Calculations on a (100) slab of InGa$_{2}$P$_{3}$ [No. 5] (17.7 Å film) with MACE-MPA-0 (machine-learned potential) yield an E$_{surf}$ of 0.65 J m⁻².

With MACE-MPA-0 (machine-learned potential), we obtain for a (110) slab of MnNi$_{2}$Ga$_{3}$ [No. 123] (7.7 Å film) an E$_{surf}$ of 1.07 J m⁻².

Calculations on a (11-20) slab of ordered In$_{0.4}$Ga$_{0.6}$As$_{0.2}$Sb$_{0.8}$ [No. 160] (4.4 Å film) with LDA (remark: doubtful: it includes the strain energy of another functional's geometry) yield an E$_{surf}$ of 0.52 J m⁻².

With LDA, we obtain for the (010) surface of Li2TaO3 [C2/m] (4.4 Å film) an E$_{surf}$ of 2.39 J m⁻².

Calculations on the (0001) surface of TaIr3 [R-3m] (11.1 Å film) with GGA-PBEsol yield an E$_{surf}$ of 2.96 J m⁻².

Calculations on a (100) slab of ordered In$_{0.2}$Al$_{0.8}$P [No. 82] (13.1 Å film) with r2SCAN+D3(BJ)-ATM yield an E$_{surf}$ of 1.84 J m⁻².

With r²SCAN, we obtain for a (10-10) slab of ScAgGe [No. 189] (7.9 Å film) an E$_{surf}$ of 1.40 J m⁻².

With BEEF-vdW, we obtain for a (010) slab of Ti$_{6}$O [No. 65] (8.1 Å film) (remark: doubtful: it includes the strain energy of another functional's geometry) an E$_{surf}$ of 2.60 J m⁻².

Calculations on a (001) slab of PtPd$_{4}$Cu$_{4}$ [No. 139] (7.4 Å film) with rev-vdW-DF2 (remark: doubtful: it includes the strain energy of another functional's geometry) yield an E$_{surf}$ of 1.86 J m⁻².

With r²SCAN, we obtain for a (001) slab of silver tellurite (Ag$_{2}$TeO$_{3}$) [No. 14] (7.2 Å film) an E$_{surf}$ of 0.38 J m⁻².

Calculations on a (010) slab of Ag$_{2}$Cu$_{7}$Al$_{3}$ [No. 44] (5.5 Å film) with HSE06 (remark: doubtful: it includes the strain energy of another functional's geometry) yield an E$_{surf}$ of 1.60 J m⁻².

With PET-OMat-S (machine-learned potential), we obtain for a (10-11) slab of Ni$_{2}$AuSn$_{4}$ [No. 166] (7.2 Å film) an E$_{surf}$ of 0.67 J m⁻².